Calculated properties

H/TiN(100) with 5.6 H atoms nm⁻² adsorbed on the originally clean surface, 0.71 nm² cell / r²SCAN+rVV10 (remark: a rebuilt layer, which a real surface needn't reach; from a provisional projection) / arithmetic mean of the H-N ICOHP over added H atoms bonded to 1 N -9.04 eV / mean BO(H–N) by ICOBI, added H bonded to 1 N 0.86